{"formula": "InGaZnO4 in a low-density amorphous state at 5.24 g/cm³", "case": "O atom (bonded to 1 In, 1 Ga and 1 Zn; 3.03 Å from the defect) at interstitial H (charge -1; as H on metal; nearest metals In at 1.8 Å, Zn at 2.7 Å, Zn at 2.7 Å, Ga at 2.9 Å and Ga at 3.3 Å)", "xc": "LAK on r2SCAN geometries", "remark": "such values missed their lab check; a learned potential made the glass; usually not the lowest form at this charge", "oxygen-17 quadrupolar coupling C_Q [MHz]": 5.13}